First-principles data

Cs2Pd3Bi3 (P-6m2, hexagonal) was studied in r2SCAN+rVV10, from the Fermi surface, where its mean plasma frequency equals 2.67 eV.

Within r2SCAN+rVV10, from the Fermi surface, Li2IrPt (P-6m2, hexagonal) is found to have a mean plasma frequency of 6.95 eV.

hexagonal niobium diboride was studied in r2SCAN+rVV10, from the Fermi surface, where its mean plasma frequency equals 8.72 eV.

B20 cobalt monosilicide was studied in r2SCAN, from the Fermi surface, where its mean plasma frequency equals 0.88 eV.

Ag5Pb2O6 (P-31m, trigonal) was studied in r2SCAN, from the Fermi surface, where its mean plasma frequency equals 2.44 eV.

Within PBE, from the Fermi surface, Y4ScGe3 (P-31m, trigonal) is found to have a mean plasma frequency of 1.61 eV.

Zr5TlSb2 (I4/mcm, tetragonal) was studied in r2SCAN+rVV10, from the Fermi surface, where its mean plasma frequency equals 2.59 eV.

Within r2SCAN, from the Fermi surface, Ta3Co2Ru4B6 (P1, triclinic) is found to have a mean plasma frequency of 1.41 eV.

Within r2SCAN, from the Fermi surface, Ba5Ge3 (I4/mcm) is found to have a mean plasma frequency of 1.32 eV.

Nb3GaN (Cmcm) was studied in r2SCAN, from the Fermi surface, where its mean plasma frequency equals 3.77 eV.

Lu2Ni2Bi (Cmmm, orthorhombic) was studied in r2SCAN, from the Fermi surface, where its mean plasma frequency equals 4.51 eV.

LiCaGe (Pnma, orthorhombic) was studied in r2SCAN, from the Fermi surface, where its mean plasma frequency equals 2.87 eV.